RhPt (P4/nmm), 2/2 superlattice; PBE; resistivity times mean free path, ρλ (along c): 5.768 10⁻¹⁶ Ω m²